When a neutral tellurium-site vacancy (site 6 of 6) in Hg<sub>5</sub>ZnTe<sub>6</sub> [P3m1] (48-atom cell, from the pure elements) is calculated with r²SCAN+D4 (remark: doubtful: it includes the strain energy of another functional's geometry), the defect formation energy is 1.53 eV.
When neutral interstitial oxygen in α-BiSeO<sub>3</sub>Cl (24-atom cell, from the pure elements) is calculated with MACE-MPA-0 (machine-learned potential), the defect formation energy is 0.36 eV.
When a neutral Zr vacancy (site 2 of 2) in Zr3Pd3Zn2Al [Amm2] (27-atom cell, from the pure elements) is calculated with r2SCAN meta-GGA, the defect formation energy is 3.07 eV.
When a neutral bismuth-site vacancy in Ba<sub>5</sub>Sn<sub>2</sub>Bi [I4/mcm] (32-atom cell, from the pure elements) is calculated with HSE06 hybrid DFT (remark: doubtful: it includes the strain energy of another functional's geometry), the defect formation energy is 3.36 eV.
We ran GGA-PBEsol on a neutral silicon-on-nickel antisite in TaNiSi [Pnma] (24-atom cell, from the pure elements) and found that its defect formation energy is 1.06 eV.
When a neutral titanium-site vacancy (site 1 of 2) in ordered Hf<sub>0.2</sub>Ti<sub>0.8</sub>S<sub>2</sub> [P-3m1] (45-atom cell, from the pure elements) is calculated with HSE06+D3(BJ) (remark: doubtful: it includes the strain energy of another functional's geometry), the defect formation energy is 6.33 eV.
When a neutral Hf vacancy (12-fold site) in Hf2Zr2O [P4/mmm] (40-atom cell, from the pure elements) is calculated with HSE06 hybrid DFT (remark: doubtful: it includes the strain energy of another functional's geometry), the defect formation energy is 2.89 eV.
When neutral interstitial tantalum in Ta<sub>3</sub>RuSe<sub>8</sub> [Cm] (24-atom cell, from the pure elements) is calculated with rVV10 (remark: doubtful: it relaxed to a cell whose proportions differ from the given one's by over 8%), the defect formation energy is 0.57 eV.
When a neutral gold-site vacancy (7-fold site) in BaCa<sub>2</sub>Au<sub>2</sub> [Cmc2<sub>1</sub>] (30-atom cell, from the pure elements) is calculated with HSE06 hybrid DFT (remark: doubtful: it includes the strain energy of another functional's geometry), the defect formation energy is 1.41 eV.
We ran MACE-MPA-0 (machine-learned potential) on neutral interstitial scandium in ScPd<sub>5</sub>Si [P4/mmm] (28-atom cell, from the pure elements) and found that its defect formation energy is -0.61 eV.
We ran PET-OMat-S+D3(BJ) (machine-learned potential) on a neutral phosphorus-on-arsenic antisite (site 1 of 3) in Al<sub>7</sub>P<sub>2</sub>As<sub>5</sub> [Imm2] (28-atom cell, from the pure elements) and found that its defect formation energy is -0.34 eV.
When a neutral chlorine-site vacancy in MgAgCl<sub>3</sub> [R-3] (40-atom cell, from the pure elements) is calculated with r2SCAN meta-GGA, the defect formation energy is 3.65 eV.
We ran HSE06 hybrid DFT on a neutral cadmium-on-zinc antisite in Mg<sub>2</sub>CdZn<sub>2</sub>Se<sub>5</sub> [I-4m2] (30-atom cell, from the pure elements) (remark: doubtful: it includes the strain energy of another functional's geometry) and found that its defect formation energy is 0.24 eV.
When a neutral hydrogen interstitial defect in Sc<sub>5</sub>Ge<sub>3</sub> [Fmmm] (32-atom cell, Ge-rich) is calculated with DFT-LDA (remark: doubtful: it includes the strain energy of another functional's geometry), the defect formation energy is -1.49 eV.
We ran HSE06 hybrid DFT on a neutral Ge vacancy in Cu7Ge [Fm-3m] (32-atom cell, Ge-rich) (remark: doubtful: it includes the strain energy of another functional's geometry) and found that its defect formation energy is 1.33 eV.
When a neutral rhodium-site vacancy in HfRh<sub>2</sub>Al<sub>5</sub> [I4/mmm] (40-atom cell, from the pure elements) is calculated with GGA-PBEsol, the defect formation energy is 2.11 eV.
When a neutral sodium-site vacancy (site 2 of 2) in Na<sub>2</sub>BiInSe<sub>4</sub> [P2/m] (32-atom cell, from the pure elements) is calculated with HSE06 hybrid DFT (remark: doubtful: it includes the strain energy of another functional's geometry), the defect formation energy is 3.05 eV.
We ran DFT-LDA on a neutral cobalt-on-yttrium antisite (17-fold site) in Y<sub>3</sub>Co<sub>2</sub>Al<sub>9</sub> [C2/m] (28-atom cell, from the pure elements) (remark: doubtful: it includes the strain energy of another functional's geometry) and found that its defect formation energy is 2.79 eV.
We ran GGA-PBEsol on a neutral nitrogen-site vacancy in Zr<sub>4</sub>InN<sub>2</sub> [Cmcm] (28-atom cell, from the pure elements) (remark: doubtful: it relaxed to a cell whose proportions differ from the given one's by over 8%) and found that its defect formation energy is 4.36 eV.
We ran GGA-PBEsol on a neutral scandium-site vacancy in BaSc<sub>2</sub>HfO<sub>6</sub> [Pmc2<sub>1</sub>] (40-atom cell, from the pure elements) and found that its defect formation energy is 12.35 eV.
We ran HSE06 hybrid DFT on a neutral magnesium-site vacancy (site 3 of 3) in Mg<sub>3</sub>YPd<sub>4</sub> [P4/mmm] (32-atom cell, from the pure elements) (remark: doubtful: it includes the strain energy of another functional's geometry) and found that its defect formation energy is 2.62 eV.
We ran r²SCAN+D3(BJ) on a neutral oxygen interstitial defect in Ta<sub>3</sub>S<sub>2</sub> [I4/mmm] (25-atom cell, from the pure elements) and found that its defect formation energy is -1.60 eV.
We ran GGA-PBEsol on a neutral As-on-Mg antisite (12-fold site) in MgPd4As2 [P1] (28-atom cell, from the pure elements) and found that its defect formation energy is 1.09 eV.
We ran DFT-LDA on a neutral Cu vacancy in BaCuGa3 [I4mm] (25-atom cell, from the pure elements) (remark: doubtful: it includes the strain energy of another functional's geometry) and found that its defect formation energy is 0.73 eV.
When a neutral carbon-site vacancy (next to 2 Hf, 3 Ta and 1 V) in HfTa<sub>4</sub>VC<sub>4</sub> [P2/m] (30-atom cell, from the pure elements) is calculated with HSE06 hybrid DFT (remark: doubtful: it includes the strain energy of another functional's geometry), the defect formation energy is 2.26 eV.
We ran GGA-PBEsol on a neutral gold-site vacancy (next to 4 Au and 2 Sn) in Ca<sub>2</sub>Au<sub>8</sub>Sn [P-1] (33-atom cell, from the pure elements) and found that its defect formation energy is 1.17 eV.
When a neutral Y interstitial in FrY2F7 [Cmmm] (30-atom cell, from the pure elements) is calculated with GGA-PBEsol, the defect formation energy is 4.09 eV.
When a neutral aluminum-on-copper antisite in IrCu<sub>2</sub>Al<sub>3</sub> [P4/mmm] (24-atom cell, from the pure elements) is calculated with r2SCAN meta-GGA, the defect formation energy is 1.24 eV.
When a neutral La-on-Zn antisite in LaZnGa3 [P-1] (30-atom cell, from the pure elements) is calculated with AM05 (remark: doubtful: it includes the strain energy of another functional's geometry), the defect formation energy is 0.33 eV.
We ran MACE-MPA-0 (machine-learned potential) on a neutral indium-on-silver antisite in Sc<sub>4</sub>Ag<sub>2</sub>InAl [R-3m] (32-atom cell, from the pure elements) and found that its defect formation energy is -0.22 eV.
We ran DFT-LDA on a neutral aluminum-on-titanium antisite in TiAl<sub>3</sub>N<sub>4</sub> [I4/mmm] (40-atom cell, from the pure elements) (remark: doubtful: it includes the strain energy of another functional's geometry) and found that its defect formation energy is 0.16 eV.
We ran HSE06 hybrid DFT on a neutral oxygen-site vacancy (next to 1 Hf and 2 Sn) in HfSnO<sub>4</sub> [P-42<sub>1</sub>m] (24-atom cell, from the pure elements) (remark: doubtful: it includes the strain energy of another functional's geometry) and found that its defect formation energy is 4.66 eV.